Computed values

Sb3 supported on trimethylsilylated α-cristobalite SiO<sub>2</sub>(101) with OSiMe3 and OH surface densities of 2.4 and 2.4 nm⁻², respectively (most stable flat-lying geometry) was studied in r2SCAN+rVV10 (remark: the flat form isn't level), where its shortest Sb-Sb distance within the cluster equals 2.70 Å, its shortest distance to a surface H atom equals 3.18 Å, its net Bader charge on the cluster equals 0.06 e, its net Hirshfeld spin moment on the cluster equals 0.9 μB and its adhesion energy against the free cluster frozen in this shape (positive if bound) equals 0.37 eV.
gaseous GeCl3(hfac) (name: trichloro(hexafluoroacetylacetonato)germane) was studied in ωB97X-D3(BJ), where its Hirshfeld charge on the Ge atom equals 0.49 e, its least positive Hirshfeld charge on one Cl atom equals -0.09 e, its most positive Hirshfeld charge on one Cl atom equals -0.08 e and its Hirshfeld charge on the hexafluoroacetylacetonato ligand equals -0.21 e.
An O atom (bonded to 1 In, 1 Ga and 2 Zn; 2.75 Å from the defect) at interstitial H (charge +1; as a hydroxyl; nearest metals Zn at 2.3 Å, Zn at 2.5 Å, Ga at 2.7 Å, Ga at 3.0 Å and In at 3.0 Å) in amorphous InGaZnO4 (cooled at 270 K/ps) was studied in LAK on r2SCAN geometries (remark: such values missed their lab check; a learned potential made the glass), where its quadrupole coupling C_Q of ¹⁷O equals -3.05 MHz.
An O atom (neighbours Ga at 1.96 Å (which has 5 O), Ga at 1.96 Å (5 O), In at 2.22 Å (5 O)) in amorphous oxide with a metal composition of In:Ga:Zn = 1:4:1 (pristine, quenched model 1, 1 eV broadening, energies calibrated against the measured ZnO peak) was studied in LAK with a full core hole on r2SCAN geometries (remark: not checked against measurements; a learned potential made the glass), where its peak cross-section of the O K-edge absorption (1st of 3 peaks) equals 1.03 Mb, its peak cross-section of the O K-edge absorption (2nd of 3 peaks) equals 0.71 Mb and its peak cross-section of the O K-edge absorption (3rd of 3 peaks) equals 0.71 Mb.
the gas-phase dissociative electron attachment e⁻ + S(NEt2)2 → S(NEt2)⁻ + NEt2 was studied in ωB97M-V//ωB97X-D3(BJ) (remark: not checked against measurements), where its thermochemical threshold energy at 0 K equals 0.75 eV.
C<sub>O</sub>–La<sub>Hf</sub> in m-hafnium dioxide (on O bonded to 3 Hf at 2.08 Å on average, magnetization 1 μB per cell at charge +2 and 2 μB per cell at charge +1, not the lowest-energy form at charge +1) was studied in HSE06 (remark: it has rearranged away from the named sites; one charge is never the lowest (negative U)), where its mass-weighted displacement ΔQ between the charge states (+2/+1) equals 2.86 amu^½ Å and its largest displacement of an atom between the charge states (+2/+1) equals 0.19 Å.
Ga<sub>Hf</sub>–Y<sub>Hf</sub> in ordered Hf<sub>0.5</sub>Zr<sub>0.5</sub>O<sub>2</sub> (Pc, No. 7) (polar orthorhombic phase, Hf and Zr in alternate (001) planes, charge -1, spin 1/2, about C1 symmetry, nucleus: Hf with 7 O at 2.05 to 2.24 Å, 3.64 Å from the atom with the most spin) was studied in HSE06 (remark: a lower, rearranged state exists; the isotropic part lacks core polarization), where its principal ¹⁷⁷Hf hyperfine value (smallest in size) equals -8.02 MHz, its principal ¹⁷⁷Hf hyperfine value (middle in size) equals -8.83 MHz and its principal ¹⁷⁷Hf hyperfine value (largest in size) equals -9.02 MHz.
the bond-breaking step IrCl₃* → IrCl₂* + Cl* on oxygen-precovered iridium (111), 9.7 O nm⁻² (slab area 1.03 × 10⁻¹⁴ cm² per cell) was studied in harmonic transition-state theory on RPBE//rev-vdW-DF2 (remark: the layer rearranges into a higher form than its reference, and a lower one may exist; the search may have missed a lower arrangement of the layer; may be too fast, as any rise to the separated fragments isn't counted), where its log10 of the forward rate constant in s⁻¹ (200 °C) equals 8.3, its log10 of the forward rate constant in s⁻¹ (300 °C) equals 9.2, its log10 of the forward rate constant in s⁻¹ (400 °C) equals 9.9 and its log10 of the reaction probability per collision from the gas (300 °C, if the layer doesn't block it) equals -2.8.
Within rev-vdW-DF2, an ordered monolayer of the aminosilane C14H16F17NSi (O-H* + R-SiMe2(NMe2) → O-SiMe2R* + HNMe2, R = 1H,1H,2H,2H-perfluorodecyl) on hydroxylated m-ZrO<sub>2</sub>(-111), 4.5 bridging OH groups per nm² (2.25 molecules/nm², 1 per cell) (remark: this kind of calculation missed its lab check; such changes were mostly too negative) is found to have a change in work function on coating (the step in the vacuum level, with no band bending) of 0.34 eV.
An F atom (bonded to As of the surface) of reacted XeF2 (split into Xe (with no bond to the surface), F (on Ga) and F (on As)) on bare GaAs (110) substrate (surface coverage 0.74 nm⁻²) was studied in PBEsol ΔSCF on r2SCAN+rVV10 geometries (remark: its lab check passed, but had no case like this; other products may be lower), where its core-level F 1s binding energy (from the vacuum level of the adsorbate-free surface, calibrated to one measured line) equals 689.30 eV.
Within HSE06 on r2SCAN geometries, an O atom (bonded to 1 Ga and 3 Zn; to 1 Ga and 2 Zn without the defect; 3.58 Å from the defect) at interstitial H (charge -1; as a hydroxyl; nearest metals Ga at 2.4 Å, Zn at 2.5 Å, Zn at 2.5 Å, Zn at 2.7 Å and Zn at 2.7 Å) in non-crystalline Ga-Zn oxide of metal composition Ga:Zn = 1:2 (remark: such values missed their lab check; a learned potential made the glass; metals trap two of the electrons, and in HSE06 such forms are almost never as stable as charge +1; includes a lasting rearrangement of the glass) is found to have a quadrupole coupling C_Q of ¹⁷O of -3.23 MHz.
A C atom (bonded to 3 H and N; one of 2 alike) of intact adsorbed HNMe2 on bare Co(0001) (coverage 1.19 per nm²) was studied in r2SCAN+rVV10, where its shortest bond length C-H equals 1.09 Å, its longest bond length C-H equals 1.10 Å, its bond length C-N equals 1.47 Å and its height above the adsorbate-free surface's top heavy atom equals 3.0 Å.
Within PBEsol ΔSCF on r2SCAN+rVV10 geometries, a B atom (in BCl2; bonded to 2 Cl, and to 2 O of the surface) of reacted BCl3 (split into BCl2 (on O) and Cl (on Al)) on hydroxylated α-Al2O3(0001), with 5.1 terminal OH and 5.1 bridging OH per nm² (coverage 0.73 per nm²) (remark: not checked against measurements; other products may be lower) is found to have a core-level B 1s binding-energy shift (relative to B bonded to 3 Cl in gaseous BCl3) of -1.19 eV.
Within r2SCAN+rVV10, the band of the antisymmetric deformation of CH3 bonded to N (mixed with the umbrella of CH3 bonded to N; 12 modes per cell) at the reacting site after the step Ge-H* + Hf(NMe2)4 → Ge-Hf(NMe2)3* + HNMe2 on Ge(111), with one H on each top Ge atom (1.2 nm² cell) (remark: not checked against measurements; the product may have lower forms) is found to have an infrared intensity (per cell, field normal to the surface) of 22 km/mol.
the decomposition RuCl* ⟶ Ru* + Cl* over Al/Ru-terminated RuAl(110) was studied in optB88-vdW//rev-vdW-DF2 (remark: the same calculation in rev-vdW-DF2 missed its lab check), where its activation barrier from the adsorbed reactant equals 0.55 eV.
W diffusion along the Σ5 (001) twist grain boundary in bcc Mo was studied in RPBE (remark: the same calculation in r2SCAN missed its lab check), where its energy of the substitutional W above the most stable state of W there equals 0.00 eV, its energy of the pair of substitutional W and a vacancy on Mo sites above the most stable state of W there equals 1.45 eV and its energy of the W interstitial or interstitialcy above the most stable state of W there equals 1.90 eV.
Within PBEsol, Ta/Ru(0001) (single adatom, B step, triangular microfacet) (remark: the same calculation in r2SCAN+rVV10 missed its lab check on metal adatoms) is found to have an adsorption energy at the step's foot, from the free atom (negative if bound) of -9.231 eV.
An O atom (bonded to 1 Ga and 2 Zn; 3.49 Å from the defect) at an O vacancy (charge 0; the missing O was bonded to 4 Zn; nearest metals Zn at 1.8 Å, Zn at 1.8 Å, Zn at 1.9 Å, Zn at 3.0 Å and Ga at 3.3 Å) in non-crystalline Ga-Zn oxide of metal composition Ga:Zn = 1:1 was studied in HSE06 on r2SCAN geometries (remark: such values missed their lab check; a learned potential made the glass), where its quadrupole coupling C_Q of ¹⁷O equals 4.10 MHz.
the Al-As bond-breaking step in wet etching of AlAs (modeled by the Al(OH)<sub>2</sub>(H<sub>2</sub>O)-AsH<sub>2</sub> cluster) by liquid water (3 further explicit waters, in pure water, an alternative to the lowest path found, hydrolysis) was studied in PBE0-D3(BJ)/SMD//B3LYP-D4 (remark: this method missed its lab check; the metal has fewer neighbors than in many solids, so may react far more easily than its film; the metal may hold too few waters; ωB97M-V's barriers on metals are below measured ones), where its Gibbs energy barrier at 25 °C (largest rise from the reactants or any minimum reached first) equals 45.9 kJ/mol.
Within RPBE//rev-vdW-DF2, SiH<sub>2</sub>Cl<sub>2</sub>(ads) → SiHCl<sub>2</sub>(ads) + H(ads) on Me-amd-precovered (3.2 nm⁻²) Co/Si-terminated CoSi(100) (1.56 nm² cell, Me-amd: N,N'-dimethylacetamidinate) (remark: it may split as it lands; the layer has a lower arrangement that the search missed; only an estimate, as no saddle converged; the reactant is unbound in this method, so this means little) is found to have an activation barrier from the adsorbed reactant of 1.16 eV.
A free-standing 0.84 nm diameter [110] nanowire of Ta2Si (I4/mcm) (30 atoms per repeat, as Ta20Si10) was studied in r²SCAN (remark: partly reconstructed from the ideal cut; magnetic here, unlike the bulk, perhaps spuriously; another spin state competes), where its density of states at the Fermi level equals 0.367 states/(eV atom).
Within optB86b-vdW on r2SCAN geometries, Os<sub>i</sub> in cubic niobium(IV) carbide (NbC) (Fm-3m, No. 225) (remark: not checked against measurements) is found to have a solution energy (against bulk Os) of 8.92 eV.
A C atom (bonded to 3 H and Si; one of 2 alike) of intact adsorbed SiMe2Cl2 on bare Rh(111) (coverage 1.01 per nm²) was studied in r2SCAN on r2SCAN+rVV10 geometries (remark: at best metastable, as a reacted form is lower), where its Bader charge of C (ground state) equals -0.79 e and its range of the initial-state C 1s shifts over the like atoms (highest less lowest) equals 0.23 eV.
Within HSE06, Ag<sub>Zn</sub>–V<sub>Zn</sub> in B4 zinc(II) oxide (N↑ − N↓ equivalent to 0 μB at q = -1 and 1 μB at q = -2) is found to have a mass-weighted displacement ΔQ between the charge states (-1/-2) of 2.36 amu^½ Å and a largest displacement of an atom between the charge states (-1/-2) of 0.25 Å.